insertion BCl + H3Si–GeH3 → H3Si–BCl–GeH3
functional: ωB97M-V (PySCF)
energy barrier of the insertion reaction: 57.26 kJ/mol

insertion SiH(NH2) + H3Si–SH → H3Si–SiH(NH2)–SH
functional: CCSD(T) at the basis limit
energy barrier of the insertion reaction: 29.97 kJ/mol
net energy change from reactants to products: -160.62 kJ/mol

the insertion of SiFCl into H3Si-GeH3
functional: CCSD(T) at the basis limit
energy barrier of the insertion reaction: 94.76 kJ/mol
net energy change from reactants to products: -130.60 kJ/mol
S–T gap of the attacking species: 267.97 kJ/mol

insertion SiH(SiH3) + H3Si–SH → H3Si–SiH(SiH3)–SH
functional: CCSD(T) at the basis limit
energy barrier of the insertion reaction: -41.37 kJ/mol
net energy change from reactants to products: -228.50 kJ/mol

insertion BF + H3Si–SiHCl2 → H3Si–BF–SiHCl2
functional: CCSD(T) at the basis limit
energy barrier of the insertion reaction: 90.91 kJ/mol
net energy change from reactants to products: -140.31 kJ/mol

insertion SiHF + H3C–SiH3 → H3C–SiHF–SiH3
functional: CCSD(T) at the basis limit
energy barrier of the insertion reaction: 78.86 kJ/mol
net energy change from reactants to products: -192.36 kJ/mol
S–T gap of the attacking species: 167.30 kJ/mol

the insertion of Al(SiH3) into H3CH2Si-OH
functional: CCSD(T) at the basis limit
energy barrier of the insertion reaction: 9.76 kJ/mol
net energy change from reactants to products: -160.57 kJ/mol

the insertion of AlH into ClH2Si-Cl
functional: ωB97M-V (Psi4, def2-TZVPD)
energy barrier of the insertion reaction: 27.59 kJ/mol

the insertion of SiCl(OH) into H3Si-SiH3
functional: CCSD(T) (PySCF, basis: cc-pV(T+d)Z)
energy barrier of the insertion reaction: 110.10 kJ/mol

insertion AlCl + H3Si–OH → H3Si–AlCl–OH
functional: CCSD(T) (PySCF, basis: cc-pV(T+d)Z)
energy barrier of the insertion reaction: 47.83 kJ/mol

insertion SiH(SiH3) + H3Si–SiH3 → H3Si–SiH(SiH3)–SiH3
functional: CCSD(T) at the basis limit
energy barrier of the insertion reaction: 4.30 kJ/mol
net energy change from reactants to products: -238.48 kJ/mol
S–T gap of the attacking species: 64.17 kJ/mol

insertion SiHCl + H3Si–SiH2Cl → H3Si–SiHCl–SiH2Cl
functional: CCSD(T) at the basis limit
energy barrier of the insertion reaction: 11.13 kJ/mol
net energy change from reactants to products: -187.94 kJ/mol
S–T gap of the attacking species: 148.18 kJ/mol

insertion AlCl + H3Si–NH2 → H3Si–AlCl–NH2
functional: MP2 (Psi4, basis: jun-cc-pV(Q+d)Z)
energy barrier of the insertion reaction: 59.77 kJ/mol

the insertion of CFCl into H3Si-SiH3
functional: ωB97M-V (Psi4)
energy barrier of the insertion reaction: 26.61 kJ/mol
net energy change from reactants to products: -257.10 kJ/mol
S–T gap of the attacking species: 159.59 kJ/mol

insertion AlF + H3Si–OH → H3Si–AlF–OH
functional: CCSD(T) (PySCF, basis: cc-pV(T+d)Z)
energy barrier of the insertion reaction: 53.64 kJ/mol

insertion Al(CH3) + H3CH2Si–SH → H3CH2Si–Al(CH3)–SH
functional: CCSD(T) at the basis limit
energy barrier of the insertion reaction: 43.89 kJ/mol
net energy change from reactants to products: -166.46 kJ/mol

the insertion of GeH2 into H3C-SiH3
functional: MP2 (PySCF, basis: jun-cc-pV(Q+d)Z)
energy barrier of the insertion reaction: 63.08 kJ/mol

insertion Al(SiH3) + H3Si–OCH3 → H3Si–Al(SiH3)–OCH3
functional: CCSD(T) at the basis limit
energy barrier of the insertion reaction: -15.85 kJ/mol
net energy change from reactants to products: -172.88 kJ/mol

the insertion of Al(SiH3) into H3Si-SiH2Cl
functional: MP2 (Psi4)
energy barrier of the insertion reaction: 1.91 kJ/mol

insertion Al(SiH3) + H3Si–OH → H3Si–Al(SiH3)–OH
functional: MP2 (Psi4)
energy barrier of the insertion reaction: -0.48 kJ/mol

insertion C(OH)2 + H3C–SiH3 → H3C–C(OH)2–SiH3
functional: CCSD(T) at the basis limit
energy barrier of the insertion reaction: 111.24 kJ/mol
net energy change from reactants to products: -136.10 kJ/mol
S–T gap of the attacking species: 247.42 kJ/mol

the insertion of Al(CH3) into H3Si-GeH3
functional: CCSD(T) at the basis limit
energy barrier of the insertion reaction: 68.17 kJ/mol
net energy change from reactants to products: -121.57 kJ/mol
S–T gap of the attacking species: 205.22 kJ/mol

insertion channel of the BF + Cl2HSi-Cl reaction
functional: CCSD(T) at the basis limit
energy barrier of the insertion reaction: 48.97 kJ/mol
net energy change from reactants to products: -163.30 kJ/mol

the insertion of BF into H3Si-SiH2Cl
functional: CCSD(T) (Psi4, basis: cc-pV(T+d)Z)
energy barrier of the insertion reaction: 94.76 kJ/mol

insertion Al(SH) + H3Si–GeH3 → H3Si–Al(SH)–GeH3
functional: CCSD(T) at the basis limit
energy barrier of the insertion reaction: 91.33 kJ/mol
net energy change from reactants to products: -104.37 kJ/mol
S–T gap of the attacking species: 232.27 kJ/mol

insertion channel of the SiCl2 + H3Si-Cl reaction
functional: CCSD(T) (Psi4, basis: cc-pV(T+d)Z)
energy barrier of the insertion reaction: 57.76 kJ/mol

the insertion of Ga(CH3) into H3Si-OCH3
functional: CCSD(T) at the basis limit
energy barrier of the insertion reaction: 48.11 kJ/mol
net energy change from reactants to products: -53.24 kJ/mol

insertion channel of the AlCl + H3Si-F reaction
functional: CCSD(T) at the basis limit
energy barrier of the insertion reaction: 67.74 kJ/mol
net energy change from reactants to products: -122.50 kJ/mol

the insertion of CHBr into H3Si-SiH3
functional: CCSD(T) at the basis limit
energy barrier of the insertion reaction: 2.99 kJ/mol
net energy change from reactants to products: -399.03 kJ/mol
S–T gap of the attacking species: 28.34 kJ/mol

insertion SiHF + H3Si–OH → H3Si–SiHF–OH
functional: CCSD(T) (Psi4, basis: cc-pV(T+d)Z)
energy barrier of the insertion reaction: -9.77 kJ/mol

the insertion of BCl into H3Si-SiH2F
functional: CCSD(T) at the basis limit
energy barrier of the insertion reaction: 9.72 kJ/mol
net energy change from reactants to products: -217.82 kJ/mol

insertion CHF + H3Si–GeH3 → H3Si–CHF–GeH3
functional: CCSD(T) at the basis limit
energy barrier of the insertion reaction: 6.61 kJ/mol
net energy change from reactants to products: -317.70 kJ/mol
S–T gap of the attacking species: 66.52 kJ/mol